First-principles data

Task: estimate the r²SCAN result for NbAg₄ (I4/m).
Answer: average volume per atom 17.3 A^3/atom